With DFT (r2SCAN), we obtain for Er4YAl15 (space group R-3m, #166) a minimum Al–Al interatomic distance of 2.71 Å, a minimum Er–Al interatomic distance of 2.95 Å and a minimum Y–Al interatomic distance of 3.02 Å.

Calculations on GaSn2Bi (space group R3m, #160) with r2SCAN+rVV10 yield a principal component of the electric field gradient at the gallium site of 5.03 ×10²¹ V/m², a quadrupole asymmetry parameter for gallium of 0.00, a Ga quadrupolar coupling constant C_Q (absolute value) of 20.8 MHz, a highest-frequency Ga NQR line of 10.4 MHz, a principal component of the electric field gradient at the bismuth site of 21.3 ×10²¹ V/m² and a quadrupole asymmetry parameter for bismuth of 0.00.